TiTa2B2 [P4/mbm, no. 127], start: r²SCAN | G0W0 from r2SCAN | quasiparticle weight Z at the Fermi level by G0W0 from r2SCAN: 0.72 | narrowing of the bands at the Fermi level by G0W0 from r2SCAN: 3 % | occupied bandwidth by G0W0 from r2SCAN: 7.79 eV